Calculated properties

cubic KZnF₃, uniaxial strain ε = +2% along [001] / rSCAN (remark: doubtful) / hole mass (harmonic mean over directions): 1.127 m_e
Al₄SiO₈ (space group C2/m), under 1.5 GPa / vdW-DF-C09 (remark: doubtful) / hole mass (harmonic mean over directions): 5.115 m_e
Zn₆SeTe₅ (space group P3m1), uniaxial ε_[11̄00] = +2%, ε⊥ = 0 / PBEsol / hole mass (harmonic mean over directions): 0.209 m_e / energy relative to the unstrained cell: 2.598 meV/atom / uniaxial stress, positive in tension: 1.656 GPa
InAl₃PAs₃ (space group Pm), uniaxial ε_[001] = -2.4%, ε⊥ = 0 / LDA / hole mass (harmonic mean over directions): 0.238 m_e
Li₈HfO₆ (space group R3̄), (0001) plane strained biaxially by +2% / GLLB-SC / hole mass (harmonic mean over directions): 1.401 m_e
BaSrHfPbO6 (space group Pmmm), on the lattice of BaSrHfTiO6 / PBE (remark: doubtful) / hole mass (harmonic mean over directions): 0.841 m_e
Pb₂SnTiO₆ (space group Fm3̄m), (001) plane strained biaxially by -0.75% / PBE / hole mass (harmonic mean over directions): 0.483 m_e
LiZnPO₄ (space group I4̄) / GLLB-SC / hole mass (harmonic mean over directions): 3.509 m_e
ScCu₂GaO₄ (space group P312), (0001) plane strained biaxially by +3% / LDA (remark: doubtful) / hole mass (harmonic mean over directions): 2.764 m_e
Li₂TaNbO₆ (space group R3), (0001) plane strained biaxially by +1% / PBE / hole mass (harmonic mean over directions): 1.991 m_e / energy relative to the unstrained cell: 1.190 meV/atom / mean in-plane stress, positive in tension: 2.086 GPa
LiAgCl₂ (space group R3̄m), uniaxial strain ε = -3% along [0001] / r2SCAN+rVV10 / hole mass (harmonic mean over directions): 1.046 m_e / energy relative to the unstrained cell: 2.115 meV/atom / uniaxial stress, positive in tension: -1.115 GPa
ZrTi₂GeO₈ (space group P2), uniaxial strain ε = +1.5% along [010] / GLLB-SC (remark: doubtful) / hole mass (harmonic mean over directions): 3.626 m_e
La₂ScAl₃O₉ (space group P3̄m1) / r2SCAN+rVV10 / hole mass (harmonic mean over directions): 0.800 m_e
Zn₃Mg₃N₄ (space group P2/m) / r²SCAN / hole mass (harmonic mean over directions): 0.438 m_e
Y₄AlN₅ (space group R3̄m) / PBE / hole mass (harmonic mean over directions): 0.406 m_e
PI₃ (space group R3̄), under 4 GPa / rev-vdW-DF2 / hole mass (harmonic mean over directions): 0.536 m_e
Ba₄ZrTiSn₂O₁₂ (space group I4/mmm), (100) plane strained biaxially by -1% / PBEsol (remark: doubtful) / hole mass (harmonic mean over directions): 1.177 m_e
SnSSe (space group P3̄m1), (0001) plane strained biaxially by +1% / PBE+D3(BJ) / hole mass (harmonic mean over directions): 0.616 m_e / energy relative to the unstrained cell: 1.880 meV/atom / mean in-plane stress, positive in tension: 1.229 GPa
In₂GaAlO₆ (space group Cm), (100) plane strained biaxially by -3.6% / LDA (remark: doubtful) / hole mass (harmonic mean over directions): 1.555 m_e
GaAl₃PAs₃ (space group R3m), (0001) plane strained biaxially by +1% / PBE / hole mass (harmonic mean over directions): 0.195 m_e / energy relative to the unstrained cell: 2.167 meV/atom / mean in-plane stress, positive in tension: 1.535 GPa
ScAlO₃ (space group P6₃/mmc) / PBEsol / hole mass (harmonic mean over directions): 1.086 m_e / shear modulus (Hill average): 104.7 GPa / Young's modulus (Hill average): 268.6 GPa / elastic constant C11: 328.2 GPa / elastic constant C12: 149.7 GPa [lab value: ScAlO3 (perovskite, Pnma): shear modulus 140 GPa (isotropic aggregate value)]
Ge3Si3N8 (space group P-6), +3% uniaxial strain along [0001] / PBEsol / hole mass (harmonic mean over directions): 1.191 m_e / uniaxial stress, positive in tension: 11.93 GPa
Ba₂ZrTiO₆ (space group Pmm2) / AM05 (remark: doubtful) / hole mass (harmonic mean over directions): 1.276 m_e
GeCP₂H₅I₃ (space group Amm2) / PBE / hole mass (harmonic mean over directions): 0.982 m_e
Al₅P₃As₂ (space group I4̄m2) / PBEsol+D3(BJ) / hole mass (harmonic mean over directions): 0.318 m_e / shear modulus (Hill average): 42.83 GPa / Young's modulus (Hill average): 109.6 GPa / elastic constant C11: 149.3 GPa / elastic constant C12: 35.88 GPa
HfGeO₄ (space group P4̄2₁m), (001) plane strained biaxially by -1.2% / revTPSS / hole mass (harmonic mean over directions): 1.827 m_e / energy relative to the unstrained cell: 3.963 meV/atom / mean in-plane stress, positive in tension: -4.499 GPa
alpha-BiB₃O₆, (100) plane strained biaxially by +1.5% / PBE (remark: doubtful) / hole mass (harmonic mean over directions): 1.632 m_e
KLaSn2O6 (space group P4/mmm) / PBE+D3(BJ) (remark: doubtful) / hole mass (harmonic mean over directions): 2.136 m_e
Sr2MgSn2O7 (space group P-421m) / PBEsol (remark: doubtful) / hole mass (harmonic mean over directions): 1.247 m_e
BiPTa2O4Te4 (space group Cm) / PW91 (remark: doubtful: the gap is so narrow that the bands may be inverted) / hole mass (harmonic mean over directions): 0.247 m_e
Pb₃Ti₂SnO₉ (space group Cm) / PBE / hole mass (harmonic mean over directions): 0.673 m_e
HgZn7S6Se2 (space group Cm) / PBE / hole mass (harmonic mean over directions): 0.367 m_e